Compound	Case	Method	Remark	¹⁷O C_Q [MHz]
amorphous-phase InGaZnO4	O atom (bonded to 2 In and 1 Ga at 1.82 to 2.19 Å), non-defective cell, melt-quench realization 8	HSE06 on r²SCAN geometries	such values missed their lab check; a learned potential made the glass	5.12